Calculated properties

Calculations on the reaction RhCp(CO)2* + H* → Rh(CO)2* + CpH* on Rh(211) precovered with 11.2 H per nm² (lateral cell area: 1.78 nm²) with optB88-vdW//rev-vdW-DF2 (remark: the same calculation in rev-vdW-DF2 missed its lab check on clean surfaces' barriers; an adsorbate's ring lies on the surface, and has nearly left its metal; the barrier may be too low, as DFT didn't follow the whole path; DFT didn't follow the whole path) yield an activation barrier from the separately adsorbed reactants of 0.79 eV. With rev-vdW-DF2, we obtain for the surface step CHCCCHO* + O* → CHCCCO* + OH* on the (100) face of iridium (remark: this method missed its lab check) an activation barrier from the separately adsorbed reactants of 1.13 eV. Calculations on the reaction Ru(EtCp)2* + O* → Ru(EtCp)* + cyclo[C(CH2CH3)CHCH(O)CHCH]* on Ru(10-11) with r2SCAN+rVV10//rev-vdW-DF2 (remark: the same calculation in rev-vdW-DF2 missed its lab check; only an estimate, as no saddle converged) yield an activation barrier from the separately adsorbed reactants of 1.76 eV. With RPBE//rev-vdW-DF2, we obtain for the reaction MoF5* + Zn* → MoF4* + ZnF* on Mo(110) precovered with 14.3 Zn per nm² (1.12 nm² cell) (remark: the saddle has no imaginary mode on a rigid slab; the barrier may be too low, as DFT didn't follow the whole path; a lower minimum lies just before the saddle; DFT didn't follow the whole path; the top lies below the separated reactants or products) an activation barrier from the separately adsorbed reactants of -0.06 eV. Calculations on the reaction H2O* + O* → 2 OH* on Al-terminated D023-ZrAl3(110) with r2SCAN+rVV10//rev-vdW-DF2 (remark: the same calculation in rev-vdW-DF2 missed its lab check; the barrier may be too low, as DFT didn't follow the whole path) yield an activation barrier from the separately adsorbed reactants of 0.26 eV. Calculations on the reaction Al(CH3CH(CH2)CH3)3I* + Cu* → Al(CH3CH(CH2)CH3)2I* + Cu(CH3CH(CH2)CH3)* on Al/Cu-terminated η2-CuAl(001) (axes b < c < a) with r2SCAN+rVV10//rev-vdW-DF2 (remark: the same calculation in rev-vdW-DF2 missed its lab check; DFT didn't follow the whole path) yield an activation barrier from the separately adsorbed reactants of 0.36 eV. With RPBE//rev-vdW-DF2, we obtain for CoCl2* + SiH3* -> CoCl* + SiH3Cl* on Co/Si-terminated CoSi2 (110) (remark: further bonds break past the saddle) an activation barrier from the separately adsorbed reactants of 1.02 eV. With optB88-vdW//rev-vdW-DF2, we obtain for the reaction Ti(N(CH3)2)3(Cp)* + H* → Ti(N(CH3)2)3* + CpH* on Si/Ti-terminated C54-TiSi2(131) (axes a < b < c) (remark: the same calculation in rev-vdW-DF2 missed its lab check; an adsorbate's ring lies on the surface, and has nearly left its metal; only an estimate, as no saddle converged) an activation barrier from the separately adsorbed reactants of 0.34 eV. With r2SCAN+rVV10//rev-vdW-DF2, we obtain for the reaction RuCp2* + H* → Ru(Cp)* + CpH* on Al-terminated RuAl(100) precovered with 16.1 H per nm² (lateral cell area: 1.61 nm²) (remark: the same calculation in rev-vdW-DF2 missed its lab check on clean surfaces' barriers; the layer rearranges into a higher form than its reference, and a lower one may exist; DFT didn't follow the whole path) an activation barrier from the separately adsorbed reactants of 1.56 eV. With r2SCAN+rVV10//rev-vdW-DF2, we obtain for the surface step SiH4* + Cl* → SiH3* + HCl* on Si-terminated tetragonal MoSi2(112) with 8.1 Cl per nm² already adsorbed (lateral cell area: 1.24 nm²) (remark: the same calculation in rev-vdW-DF2 missed its lab check on clean surfaces' barriers; the surface itself rearranges; the layer has a lower arrangement that the search missed; the barrier may be too high, as the path starts above the reactants' lowest state; the layer rearranges into a higher form than its reference, and a lower one may exist; may include a further rebuilding of the surface) an activation barrier from the separately adsorbed reactants of 2.12 eV. Calculations on the reaction Cu(Me-amd)* + H* → Cu* + HMe-amd* on Al/Cu-terminated θ-CuAl2(101) (HMe-amd: N,N'-dimethylacetamidine, Me-amd: N,N'-dimethylacetamidinate) with optB88-vdW//rev-vdW-DF2 (remark: the same calculation in rev-vdW-DF2 missed its lab check) yield an activation barrier from the separately adsorbed reactants of 1.37 eV. Calculations on the surface reaction HfI4* + SiH3* → HfI3* + SiH3I* on the Si-terminated HfSi(210) surface (axes b < c < a) with optB88-vdW//rev-vdW-DF2 (remark: the same calculation in rev-vdW-DF2 missed its lab check) yield an activation barrier from the separately adsorbed reactants of 0.54 eV. With rev-vdW-DF2, we obtain for the elementary step Hf(NH)Br4* + H* → Hf(NH)Br3* + HBr* on Hf/N-terminated HfN(100) (remark: this method missed its lab check; a much lower path may exist; the path's real top is probably higher; only an estimate, as no saddle converged; a reactant or product has no intact minimum) an activation barrier from the separately adsorbed reactants of 2.29 eV.